{"formula": "AlIr₂ZrY", "sg": "F222", "xc": "PBEsol", "mean atomic volume [Å3/atom]": 19.5}
{"formula": "Zn₂Sn₂S₂TeSe", "sg": "Pm", "xc": "LDA", "mean atomic volume [Å3/atom]": 24.5}